DFT results

an isolated Be⁰–S⁰ atom pair (most stable electronic state found within the spin-unrestricted approach) was studied in scalar-relativistic r²SCAN, where its number of unpaired electrons (n_α − n_β) at r = 1.3 Å equals 0.00, its number of unpaired electrons (n_α − n_β) at r = 1.4 Å equals 0.00 and its number of unpaired electrons (n_α − n_β) at r = 1.5 Å equals 0.00. The (001) surface of Al3Ta (space group I4/mmm) (outer planes as cut: AlTa/Al2/AlTa/Al2 at depths of 0.0/2.1/4.3/6.4 Å, axes: 3.8 × 3.8 × 8.6 Å) was studied in r²SCAN+rVV10//rev-vdW-DF2 (remark: not checked against measurements), where its surface energy γ (at mid-range chemical potentials) equals 2.84 J m-2. The reaction Zn (adatom) + Ga (top layer) → Zn (top layer) + Ga (adatom) (an adatom's exchange into the top layer) on adsorbate-free GaAs(110) (A = 1.35 nm² per surface cell) was studied in r²SCAN+rVV10, where its E_ZPE(TS) − E_ZPE(initial state) equals -0.01 eV and its ΔZPE of reaction equals -0.01 eV. The etch step *Mg + *OH + HBr(g) → *Mg-Br + H2O(g) (HBr turning OH into H2O) on hydroxylated MgO(111), with 13.1 bridging OH per nm² (simulation cell of 0.91 nm²) was studied in HSE06-D3(BJ)//r²SCAN+rVV10, where its calculated gap between the highest occupied and lowest unoccupied levels of the thin slab before reaction, including surface states equals 3.80 eV, its pre-reaction highest occupied energy level of the slab with respect to vacuum equals -4.52 eV, its LUMO level of the slab before the etch step (E_vac = 0) equals -0.72 eV, its calculated band gap E_g of the thin slab after reaction (surface states included, any gas-phase product removed) equals 3.82 eV, its top of the slab's occupied states relative to vacuum at the end of the step, with any evolved gas removed equals -5.93 eV and its slab LUMO energy vs. vacuum after reaction, with any gas-phase product removed equals -2.11 eV. ZrCl₄ on the 2×1 Si(100) surface, each dimer half OH- and half H-terminated, with the OH ends all on one side of the row (molecular adsorption, coverage 0.85 nm⁻²) was studied in r²SCAN+rVV10, where its q_ads (Bader, net) equals -0.06 e and its ΔE_vac on adsorption equals 1.16 eV. The model's 2 Si atoms bonded to three Si and one O in the Si in a stack of HfO₂-covered Si(001) was studied in PBEsol on HSE06 geometries (remark: atoms' shifts narrowly missed their lab check; one small model of the interface; the frozen core made Si's shifts 12% too large in test molecules), where its average initial-state Si 2p core-level shift relative to the mean binding energy inside the silicon equals 0.28 eV, its lowest initial-state Si 2p BE shift with respect to the average line position in the Si interior equals 0.24 eV and its maximum initial-state Si 2p CLS with respect to the Si-interior average equals 0.32 eV. An N atom (bonded to 5 Ti at 1.98 to 2.44 Å; 2.7 Å from the defect's centre; in the electrode's outer plane) at interstitial O (1.9 Å into the amorphous ZrO2 from the electrode's outer plane) in a stack of amorphous ZrO₂ film with TiN(001) top and bottom electrodes and 5.2 × 10¹⁴ cm⁻² of extra oxygen was studied in PBEsol ΔSCF on r²SCAN geometries (remark: atoms' shifts narrowly missed their lab check; one small model of the interface; includes a wider rearrangement of the stack), where its defect-induced shift in the N 1s binding energy of the same atom equals -0.27 eV, its initial-state component of the N 1s CLS vs. the same atom in the defect-free cell equals -0.24 eV and its final-state (screening) contribution to the N 1s binding energy shift relative to the same atom in the defect-free structure equals -0.03 eV. Within PBEsol, the point defect Pt(Ni) in cubic nickel (space group Fm-3m) (remark: the same calculation in RPBE missed its lab check) is found to have an isotropic elastic dipole (positive for lattice expansion) of 8.1 eV. the reaction Ti(N(CH3)2)2(NH3)Cl* → Ti(N(CH3)2)2(NH3)* + Cl* on N/Ti-terminated TiN(100) was studied in harmonic transition-state theory on r²SCAN+rVV10//rev-vdW-DF2 (remark: the same calculation in rev-vdW-DF2 missed its lab check on barriers), where its log10(k_f/s⁻¹) at 200 °C equals 4.2, its log10(k_f/s⁻¹) at 300 °C equals 5.7, its log10(k_f/s⁻¹) at 400 °C equals 6.8 and its lg(k_rev/s⁻¹) at 300 °C, site-normalised, unit coverages equals 11.9. a single Cl atom inserted into amorphous WSi₂ (in one cell, at the most stable site, with nearby atoms W 2.36, W 2.40, Si 2.82 Å away, without zero-point energy) was studied in PBEsol on rescaled r²SCAN geometries (remark: not checked against measurements; a site's energy may be too low, if the glass itself settled; a most stable site has a host atom moved to another place, and a lower one may have been missed; a learned potential made the glass), where its lowest site solution energy per atom referenced to gaseous Cl₂ equals 0.32 eV. Within r2SCAN, wurtzite AlN with 12.5% Mg and 4.17% W on the cation sublattice (fully relaxed, single Al₄₀Mg₆W₂N₄₈ SQS) (remark: not checked against measurements) is found to have a unit-cell edge length a of 3.161 angstrom and a unit-cell dimension along the c axis of 5.003 angstrom. The point defect V(Cu) in theta-copper dialuminide was studied in r2SCAN (remark: not checked against measurements), where its Ω_rel equals -5.9 Å^3, its formation energy sensitivity to equibiaxial tensile strain in the (001) plane, ∂E_form/∂ε equals 47 meV/% and its strain coefficient of the formation energy for uniaxial stress along [100], tension positive equals 15 meV/%. gaseous Sb(SH)3 (name: tris(sulfanyl)antimony) was studied in ωB97M-V without VV10//ωB97X-D3(BJ), where its electric dipole moment equals 1.59 D. Within HSE06 on r²SCAN+rVV10 geometries, Hf₀.₅Zr₀.₅O₂ (polar orthorhombic Pca2₁) doped with Ba on 6.25% of the cation sublattice and charge-balanced by vacancies on 3.12% of O sites (fully relaxed, single Hf₁₅Zr₁₅Ba₂O₆₂ SQS) (remark: not checked against measurements) is found to have a calculated E_gap (counting any defect levels) of 5.32 eV. An O atom (neighbours Ga at 1.86 Å (which has 4 O), Ga at 1.87 Å (4 O), In at 2.12 Å (6 O)) in amorphous In-Ga-Zn-O (In:Ga:Zn = 2:1:1) (non-defective cell, melt-quench realization 2, spectrum broadened by 1 eV, photon energies calibrated using the experimental ZnO peak) was studied in r²SCAN with a full core hole (remark: such values missed their lab check; a learned potential made the glass), where its E_onset (O K-edge, σ = 0.25 Mb) equals 532.50 eV, its E_centroid (O K-edge XAS, 528–548 eV) equals 538.62 eV, its X-ray absorption peak energy E_p (O K edge, 1st of 3 peaks) equals 535.1 eV, its O K-edge absorption peak energy (2nd of 3 peaks) equals 537.4 eV and its hν at O K-edge XAS peak 3 of 3 equals 544.4 eV. the reaction AlH3(N(CH3)3)* → AlH3* + N(CH3)3* on Al-terminated RuAl(100) precovered with 14.9 Al per nm² (in-plane cell area 1.07 nm²) was studied in rev-vdW-DF2 (remark: this method missed its lab check on clean surfaces' barriers; the barrier may be far too high, as the path may not begin at the reactant's lowest pose; the layer is metastable; only an estimate, as no saddle converged), where its E_TS relative to the gas-phase reactant equals -0.44 eV and its transition-state energy relative to that on the clean surface, both referenced to the gas phase equals 0.91 eV.